* tetragonal Ge3Si2C (#119): GFN1-xTB (tight binding) DOS near EF (about ±0.4 eV) 0.108 states/eV per atom
* orthorhombic Y6Rh5Ga (#71): PBEsol DOS near EF (about ±0.4 eV) 0.552 states/eV per atom, Hill-averaged shear modulus GH 37.67 GPa, Hill Young's modulus EH 101.5 GPa, isotropic Poisson ratio (VRH) 0.347, polycrystalline P-wave velocity 4.544 km/s, transverse sound velocity vt of the polycrystalline aggregate 2.198 km/s